Simulation summary

RPBE predicts that aluminum diffusion along the (001) Σ5 twist boundary in fcc Cu (remark: the same calculation in r2SCAN missed its lab check) has an Em of the Al–vacancy complex on Cu sites, ∥ [310] of 0.32 eV.